Computed values

TiMnPd2Sb2 (R3m), neutral vacancy on the Sb sublattice (site 2 of 2), 24-atom cell, from the pure elements by PET-OMat-S (machine-learned potential) => formation enthalpy 3.16 eV